single Co impurity in porous organosilicate glass (SiCOH) with methyl groups numbering two-thirds of the Si atoms, charge -1 e, most stable site in each amorphous cell, cell-averaged; r2SCAN (remark: the glass is a bond-switching model); electrons lost by Co according to Bader charge analysis: 0.33 e; total magnetisation: 2 μB